First-principles data

Crystal	Space group	Case	Theory	Remark	Result
Ga3AlO6	Pna21	-	r2SCAN+rVV10, averaged at 300 K	-	direction-averaged hole mass 11.26 m_e
Zn7BeTeSe7	P1	-	HSE06 hybrid DFT	-	calculated energy gap 2.52 eV
AlB2-type YB2	P6/mmm	-	isotropic Eliashberg theory in r2SCAN	-	T_c obtained from the isotropic Eliashberg equations with the r²SCAN functional 0.9 K
Hf3TaO6	Cmm2	-	r2SCAN meta-GGA	-	D_calc 12.47 g/cm3; crystal binding energy relative to isolated atoms 7.46 eV/atom; DOS at the Fermi level 0.076 per eV per atom
LiScS2	R-3m	-	r2SCAN meta-GGA	-	hydrogenic donor binding energy 35.3 meV; effective Bohr radius of a hydrogenic donor 10.4 Å; static relative permittivity ε_r screening a point charge 19.0
KCuO2	Cmcm	-	r2SCAN+rVV10	-	K_0 43 GPa
GeO2	I4/m	Ag interstitial	r2SCAN meta-GGA	-	V(host + one Ag atom) − V(host) 8.8 Å³; change in total magnetic moment of the cell on adding one Ag atom 0.00 μB
AcRu2Ge2	I4/mmm	(1 0 5)-oriented surface	DFT (PBEsol)	-	surface energy 1.49 J m⁻²
Al24Ge5TcO48	P2/m	-	r2SCAN meta-GGA	-	K_0 191 GPa
CdZn2Be2S5	P1	-	HSE06 hybrid DFT	-	calculated energy gap 3.97 eV
TaSe3	P21/m	-	r2SCAN+rVV10	-	heat of formation -0.75 eV/atom
Hg3ZnTe4	I-42m	(0 0 1)-oriented surface	r2SCAN+rVV10	-	E_vac − E_VBM 5.29 eV
CoBe12	I4/mmm	(110) surface, no spin	r2SCAN meta-GGA	-	surface energy 1.71 J m⁻²
CaAgTlIn	Pmma	-	r2SCAN meta-GGA	-	D_calc 7.79 g/cm3; signed distance to the hull of all other phases (positive above) 12 meV/atom; crystal binding energy relative to isolated atoms 2.71 eV/atom; DOS at the Fermi level 0.32 per eV per atom
Ba2ScWO6	R-3m	-	r2SCAN+U	-	magnetic moment per atom 0.00 μ_B/atom
Hg3As2Se6	I-43m	-	derived from HSE06, and from the study of doping limits (r2SCAN+rVV10, against HSE06's band edges)	-	separation of the n-type and p-type Fermi-level pinning energies 1.62 eV
MgTiN2	R-3m	-	r2SCAN meta-GGA	-	modulus of rigidity (G) 170 GPa; E-modulus 405 GPa
Sr5Ag2Bi5	C2/m	-	r2SCAN+rVV10	-	modulus of rigidity (G) 20 GPa; E-modulus 51 GPa
GeSb4Te4	P-3m1	-	r2SCAN+D4	-	elongation of the Wulff polyhedron 1; flatness of the equilibrium crystal habit 2.54; Wulff area ratio A_{hkl}/A_total for the dominant form 50 %; Wulff-averaged surface energy 0.29 J m⁻²; E_f of a 5 nm nanoparticle 0.018 eV/atom; sphericity Ψ of the equilibrium particle shape 0.79
HgZn6O7	P21	-	r2SCAN+rVV10	-	K_0 137 GPa
Ga2Nb5O10	Amm2	-	r2SCAN meta-GGA	-	volume 16.0 A^3/atom
CaAg3Zn2V2O12	Pn-3	-	r2SCAN meta-GGA	-	volume 10.6 A^3/atom
Nb2Mo2O11	P21/c	Cu interstitial	r2SCAN meta-GGA	may include the filling of a band	binding energy E_b of one inserted Cu atom -1.07 eV
Rb5Li4CuMg2Zn3TeS9	Imm2	substitutional P impurity at the S site	the study of a defect (r2SCAN+rVV10, against HSE06's band edges, with one trapped carrier's self-interaction removed)	-	defect formation energy E_f (E_F at midgap, most favorable chemical potentials) 1.26 eV